Formula & Space group & Theory & Remark & Result \\
\hline
FePdSb4 & P21/c & r2SCAN+rVV10 & - & volume per atom 22.4 Å³/atom \\
rhombohedral FeCo2Ga4 & R-3m & r2SCAN & the magnetic order is undecided & maximum local magnetic moment 2.70 μB; volume magnetization μ0M 0.00 T; modulus of the electron spin polarization P(EF) 0.00 %; min(E_non-FM) − EFM -3.9 meV per magnetic atom \\
LaVMn2 & P21/c & r2SCAN & - & E_form -0.08 eV per atom \\
AuWSe3 & P-1 & r2SCAN+rVV10 & - & E_form -0.34 eV per atom \\
monoclinic SrNb2O5 & P2/m & r2SCAN & - & volume per atom 13.3 Å³/atom \\
Y3GeTaCl5 & P21/m & r2SCAN+rVV10 & - & energy relative to competing phases 87 meV per atom; cohesive energy of the solid 5.17 eV per atom; DOS at the Fermi level 0.14 per eV per atom \\
Ta2NbO8 & P1 & r2SCAN & - & mass density 6.61 g/cm^3; cohesive energy of the solid 6.95 eV per atom \\
NaCd4BiAs4 & P2/m & r2SCAN+rVV10 & - & volume per atom 24.3 Å³/atom \\
orthorhombic La2FeSi4 & Amm2 & r2SCAN & - & bulk elastic modulus 81 GPa \\
trigonal Mn3Co2Ge5 & P3m1 & r2SCAN & the magnetic order is undecided & magnetic moment per atom 1.11 Bohr magnetons per atom \\
monoclinic VAl4C4 & P21/m & r2SCAN & the magnetic order is undecided & maximum local magnetic moment 0.98 μB; volume magnetization μ0M 0.12 T; modulus of the electron spin polarization P(EF) 72 % \\
Cd3MnFe4Ga4S16 & P-42m & HSE06 & - & calculated direct band gap 2.13 eV; mass density 3.69 g/cm^3; energy relative to competing phases 47 meV per atom \\